Task: estimate the r²SCAN result for CuY2S3 (P-3m1).
Answer: density 4.731 g/cm³, mean distance to the nearest neighbour 2.679 Å, lattice constant a 3.876 Å, lattice constant c 9.106 Å and mean distance from the Cu site to its 6 nearest neighbours 2.620 Å

Q: What does PET-MAD-S 1.6+D3(BJ) (machine-learned potential) give for Be₄Na₄AsP₃ (Imm2)?
A: The transverse speed of sound in a polycrystal is 4.643 km/s and the elastic Debye temperature is 592.0 K.

Q: What does AM05 give for La₂Al (C2/c)?
A: The density of states within about 0.2 eV of the Fermi level is 1.177 states/eV per atom.

Q: What does GGA-PBEsol give for Zn₂Y₃Sr (P4/mmm)?
A: The resistivity times mean free path, ρλ (in the basal plane) is 12.02 10⁻¹⁶ Ω m², the resistivity times mean free path, ρλ (along c) is 39.20 10⁻¹⁶ Ω m², the Poisson's ratio (Hill average) is 0.243, the longitudinal speed of sound in a polycrystal is 3.827 km/s, the transverse speed of sound in a polycrystal is 2.230 km/s and the elastic Debye temperature is 244.6 K.

Task: estimate the HSEsol result for Sn2CGe (P63mc).
Answer: density of states within about 0.2 eV of the Fermi level 0.125 states/eV per atom

Task: estimate the r2SCAN+rVV10 result for Pb₂GeO₄ (P1) (lattice parameters set to SnPb₂O₄ values).
Answer: mean distance to the nearest neighbour 1.997 Å and mean distance from the Ge site to its first shell of neighbours 1.919 Å

Task: estimate the GGA-PBEsol result for Y2Ir6B (Fm-3m).
Answer: lowest optical phonon at the zone centre (negative if imaginary) 101.9 cm⁻¹, electron-phonon coupling constant λ 0.225 and electrons' mean free path at 300 K 14.78 nm

Q: What does BEEF-vdW give for AgEuSeF (P4/nmm)?
A: The energy of formation is -2.05 eV/atom.

Q: What does AM05 give for Al₂Cu₂Te₃S (C2) (lattice parameters set to Cu₂Ga₂Te₃S values)?
A: The computed smallest direct gap is 1.059 eV.

Task: estimate the N12 result for Al₂RuTi (Fm3̄m).
Answer: density of states within about 0.2 eV of the Fermi level 1.161 states/eV per atom, mean Fermi velocity 2.291 10⁵ m/s, spin polarisation near the Fermi level 51.93 % and largest spin moment on one atom 0.356 μB

Q: What does BLYP give for HfSeH2 (R3m) (-2.25% biaxial strain in the (0001) plane, other dimensions held) (remark: without LO-TO splitting)?
A: The top optical phonon is 1426 cm-1.

Q: What does GGA-PBEsol give for SeO₂ (Fdd2) (remark: doubtful)?
A: The lattice constant a is 7.820 Å.

Q: What does PET-OMat-S (machine-learned potential) give for InCu₄Cr (F4̄3m)?
A: The longitudinal speed of sound in a polycrystal is 4.506 km/s, the transverse speed of sound in a polycrystal is 2.402 km/s and the elastic Debye temperature is 331.2 K.

Q: What does HISS give for Cd₇S₃Te₄ (Imm2)?
A: The computed band gap is 1.35 eV.

Task: estimate the HSE06 result for IrNb (P2₁/m).
Answer: computed band gap 0.00 eV
As measured, IrNb (phase not stated) has a band gap of 0 eV (a metal, no gap).

Task: estimate the GGA-PBEsol result for CdZn6S7 (R3m) (+5.4% shear strain between [11-20] and [0001]) (remark: without LO-TO splitting).
Answer: top optical phonon 344 cm-1

Q: What does PET-OMat-S+D3(BJ) (machine-learned potential) give for SnMg₂SiN₄ (I4̄2m) (uniaxial strain ∥ [100]: -4.5%)?
A: The volume is 12.0 Å³/atom.

Q: What does r²SCAN give for MgPb₄S₃Se₂ (I4mm)?
A: The lowest optical phonon at the zone centre (negative if imaginary) is -59.76 cm⁻¹.

Q: What does HSE06 give for Ti₂SiC (R3m)?
A: The elastic Debye temperature is 771.1 K.

Task: estimate the r²SCAN result for Al₂Nb₃Ti₃C₄ (P3̄m1).
Answer: volume 13.1 Å³/atom

Task: estimate the GGA-PBEsol result for GaNaSe₂ (I4/mcm).
Answer: mean electron mass 0.32 m_e

Q: What does r²SCAN give for CdLaHg₄ (P4/mmm)?
A: The density of states within about 0.2 eV of the Fermi level is 0.592 states/eV per atom.

Q: What does HISS give for Mg4LaZn3 (P4/mmm)?
A: The computed band gap is 0.00 eV.

Task: estimate the r²SCAN result for HfSiC₂ (Cm).
Answer: volume 12.9 Å³/atom